DFT results

Sc12Co5Ga (Immm); r²SCAN; nearest neighbours (Co–Co): 2.17 Å; nearest neighbours (Sc–Co): 2.51 Å; nearest neighbours (Sc–Ga): 2.96 Å
CaLa4Y (P4/mmm); r²SCAN; nearest neighbours (La–La): 3.67 Å; nearest neighbours (La–Y): 3.73 Å; nearest neighbours (Ca–Ca): 3.77 Å
Ir1 Nb1 Pd1 Ta1 (Pmmm); r²SCAN; nearest neighbours (Nb–Pd): 2.82 Å; nearest neighbours (Ta–Ir): 2.82 Å
As4 Hf1 Ni3 Pd1 Zr2 (Pm); r²SCAN; nearest neighbours (Ni–As): 2.35 Å; nearest neighbours (Pd–As): 2.52 Å; nearest neighbours (Zr–As): 2.62 Å; nearest neighbours (Hf–As): 2.77 Å
BaEr2CoO5 (Immm); r²SCAN+U; nearest neighbours (Co–O): 1.87 Å; nearest neighbours (Er–O): 2.21 Å; nearest neighbours (Ba–O): 2.86 Å
Ba3 Pt2 Sb4 (C2/m); r²SCAN+rVV10; nearest neighbours (Pt–Sb): 2.59 Å; nearest neighbours (Ba–Pt): 3.38 Å; nearest neighbours (Ba–Sb): 3.44 Å
Nb2 V2 W1 (Cmcm); r²SCAN; nearest neighbours (V–V): 2.49 Å; nearest neighbours (V–W): 2.65 Å; nearest neighbours (Nb–V): 2.70 Å; nearest neighbours (Nb–Nb): 2.75 Å
Hg1 O8 Re2 (P-3); r²SCAN+rVV10; nearest neighbours (Re–O): 1.70 Å; nearest neighbours (Hg–O): 2.30 Å
Hf2CSb (R-3m); r²SCAN; nearest neighbours (Hf–C): 2.30 Å; nearest neighbours (Hf–Sb): 3.02 Å
Ce2 K3 S6 Th1 (C2/m); r²SCAN+rVV10; nearest neighbours (Th–S): 2.82 Å; nearest neighbours (Ce–S): 2.89 Å; nearest neighbours (K–S): 3.17 Å
Pd4 Sn1 Ti1 (C2/m); r²SCAN; nearest neighbours (Ti–Pd): 2.75 Å; nearest neighbours (Pd–Sn): 2.76 Å
Al1 Pt1 Sc2 (Pmm2); r²SCAN; nearest neighbours (Sc–Pt): 2.76 Å; nearest neighbours (Sc–Al): 2.83 Å